Task: estimate the LAK result for ordered Ta0.375Nb0.625P in P3m1, trigonal.
Answer: near-Fermi-level density of states (DOS, window half-width ≈ 0.4 eV) 0.209 states/eV per atom